With transition-state theory on optB88-vdW//r²SCAN+rVV10, we obtain for the reaction HfCl4 → HfCl3* + Cl* on fluorine-functionalized amorphous Al2O3 at a coverage of 7.2 F/nm² (A = 1.11 nm², P = 10 Pa) (remark: r2SCAN+rVV10 missed its lab check on sticking probabilities; an unconfirmed saddle; includes a rearrangement of the surface; one patch of a glass that a learned potential made; the slab has a lower form; with estimated vibrations) a Arrhenius activation energy of the reaction from the adsorbed state (250 °C) of 0.20 eV and a log10 of the rate constant of the reaction from the adsorbed state in s⁻¹ (250 °C) of 11.5.

With r²SCAN+rVV10, we obtain for the reaction Ru(tmm)(CO)3 → Ru(CO)3* + tmm* (Ru(tmm)(CO)3 = tricarbonyl(trimethylenemethane)ruthenium) at a full inhibitor layer of isopropanol (bound by iPrOH → C3H7O* + ½ H2; 3.4 per nm²), less one molecule per cell, on Cu (111), bare (simulation cell cross-section 1.48 nm²) (remark: not checked against measurements; the inhibitors move aside, over an unknown barrier) a reaction energy (from the separated reactants to the adsorbed products) of -0.91 eV.

Calculations on the reaction C2H5S2* → C2H4S + S* + H* at a full inhibitor layer of 1,2-ethanedithiol (bound by ethanedithiol + OH* → C2H5S2* + H2O; 3.3 per nm²) on amorphous HfO2 with 6.7 OH per nm² (1.19 nm² cell) with transition-state theory on optB88-vdW//r²SCAN+rVV10 (remark: r2SCAN+rVV10 missed its lab check on layers' densities and losses; one patch of a glass that a learned potential made; with estimated vibrations) yield a log10 of the rate constant of the forward reaction in s⁻¹ (250 °C) of -7.2.

With transition-state theory on rev-vdW-DF2//r²SCAN+rVV10, we obtain for the reaction O-H* + Hf(NMe2)4 → O-Hf(NMe2)3* + HNMe2 (Hf(NMe2)4 = tetrakis(dimethylamido)hafnium) at a full inhibitor layer of 3-hexyne (bound by hexyne + H* → C6H11*; 3.1 per nm²), less one molecule per cell, on TiN(111) with θ(O) = 1 at the next N sites and θ(H) = 1/3 on top of the O (A = 1.62 nm², P = 10 Pa) (remark: not checked against measurements; from a constrained structure, not a true saddle; other bonds change too; with estimated vibrations) a log10 of the net rate per site in s⁻¹, ignoring competing reactions (150 °C) of -20.4, a log10 of the net rate per site in s⁻¹, ignoring competing reactions (250 °C) of -17.5 and a log10 of the net rate per site in s⁻¹, ignoring competing reactions (350 °C) of -15.5.